Calculated properties

B3LYP-D4/C-PCM with no outer waters predicts that [Cu(NH₃)₂(OH)(H₂O)₂]⁺(aq) (square pyramidal, doublet) has a shortest bond length from Cu to ammonia of 2.028 Å, a longest bond length from Cu to ammonia of 2.045 Å, a bond length from Cu to hydroxide of 1.908 Å, a shortest bond length from Cu to water of 2.123 Å and a longest bond length from Cu to water of 2.403 Å.